## W2ReTe4Se2 (space group P3m1)
LDA results
remark: doubtful
magnetization M: 0.00 Bohr magnetons per atom

## monoclinic Ga₄Mg₃Pt₂ (space group C2/m)
PET-OMat-S (machine-learned potential) results
remark: without LO-TO splitting
ω_max(Γ): 258 cm-1

## tetragonal ordered IrGe₀.₅Si₀.₅ (space group P4/nmm)
mBEEF results
DOS near EF (about ±0.2 eV): 0.669 states/eV per atom

## tetragonal Ni₂PdPt₂Ru (space group P4/mmm), +2% (001) biaxial strain
WC results
magnetization M: 0.22 Bohr magnetons per atom